| crystal | space group | case | functional | theoretical band gap [eV] |
|---|---|---|---|---|
| Co8 Fe1 Ni3 | P3̄1m | (101̄0) slab, 7.4-Å-thick slab | r²SCAN | 0.00 |